| Formula | Space group | Case | Method | Density of electronic states g(E) within roughly 0.4 eV on either side of the Fermi level [states/eV per atom] |
|---|---|---|---|---|
| Ge1 Ni2 Pt2 Si3 | Pm | (2,2) superlattice | r2SCAN | 0.263 |